Simulation summary

According to hybrid DFT (HSE06), Cs4F3Br (space group Pmmm) (remark: doubtful) has a hole mass (harmonic mean over directions) of 1.089 m_e. At the DFT (LDA) level, a sheet of Ge3TeSeS4 (same cell size and shape as Sn3TeSeS4) (remark: doubtful: the gap is so narrow that the bands may be inverted) shows a hole mass (harmonic mean over directions) of 1.119 m_e. Measurements on unstrained CdS (wurtzite, P63mc) find a hole mass of 0.8 m_e. At the mBEEF level, wurtzite CdS (space group P6$_3$mc, no. 186) (+1% [1$\bar{1}$00] uniaxial strain) shows a hole mass (harmonic mean over directions) of 0.506 m_e, an energy relative to the unstrained cell of 0.286 meV/atom and a uniaxial stress, positive in tension of 0.530 GPa. According to HLE16, PdSeBr (space group C2/m, no. 12) has a hole mass (harmonic mean over directions) of 1.800 m_e. According to DFT (r2SCAN), YF$_3$ (space group Pmmn, no. 59) (remark: doubtful) has a hole mass (harmonic mean over directions) of 1.815 m_e. According to DFT-PBEsol, PbAg$_2$GeO$_4$ (space group I222, no. 23) (under 4 GPa) has a hole mass (harmonic mean over directions) of 0.829 m_e. According to r2SCAN+D4, C$_{18}$H$_{10}$Cl$_2$O$_2$S$_2$ (space group P$\bar{1}$, no. 2) (under 4.5 GPa) (remark: doubtful: the cell isn't fully relaxed) has a hole mass (harmonic mean over directions) of 2.630 m_e. According to DFT-PBEsol, Mg$_2$Lu$_2$O$_5$ (space group P6$_3$/mmc, no. 194) has a hole mass (harmonic mean over directions) of 1.493 m_e, a shear modulus (Hill average) of 53.49 GPa, a Young's modulus (Hill average) of 141.5 GPa, an elastic constant C11 of 226.8 GPa and an elastic constant C12 of 140.2 GPa.